Simulation summary

We ran B3LYP-D4/C-PCM with 12 explicit outer waters on [Ir(NH3)5(H2O)]⁴⁺ in aqueous solution (octahedral coordination, spin doublet) and found that its average Ir–NH3 bond length is 2.087 Å, its mean Ir–O(aqua) distance is 1.972 Å, its number of hydrogen bonds donated to outer-sphere water molecules is 16 and its number of solute–outer water hydrogen bonds with the solute as acceptor is 0.00.